[DFT-PBEsol] AgCu2Pt (I4/mmm): bulk modulus = 181 GPa